- LiMg7Te7Cl (P-4): r2SCAN+rVV10 shear modulus 11 GPa, Young's modulus 28 GPa
- Sc3CO2 (C2/c): PBEsol shear modulus 137 GPa, Young's modulus 330 GPa
- Y2NiSi3 (Fddd): r2SCAN shear modulus 80 GPa, Young's modulus 194 GPa
- CsBa2Pu2O6F (Cmcm): r2SCAN+rVV10 shear modulus 40 GPa, Young's modulus 105 GPa
- D022 NbPd3 (I4/mmm): r2SCAN+rVV10 shear modulus 91 GPa, Young's modulus 241 GPa
- Ir2ZnGe (Fm-3m): PBEsol shear modulus 65 GPa, Young's modulus 178 GPa
- Sr23SiO24 (Pm): r2SCAN shear modulus 47 GPa, Young's modulus 119 GPa
- CrTiSbO6 (Cmm2): r2SCAN+U shear modulus 118 GPa, Young's modulus 300 GPa
- SnGeF4 (Aem2): r2SCAN+rVV10 shear modulus 13 GPa, Young's modulus 33 GPa
- Cu2GeO3 (Cc): r2SCAN shear modulus 24 GPa, Young's modulus 65 GPa
- PdAl2Se3 (Cc): r2SCAN shear modulus 17 GPa, Young's modulus 46 GPa
- Ni2Pd4GaSi5 (Pmc21): r2SCAN shear modulus 65 GPa, Young's modulus 171 GPa